## trigonal ordered WS₀.₂₅Se₁.₇₅ in #156, +2.4% equibiaxial strain in (0001)
GFN1-xTB (tight binding) results
average electron effective mass: 0.61 m_e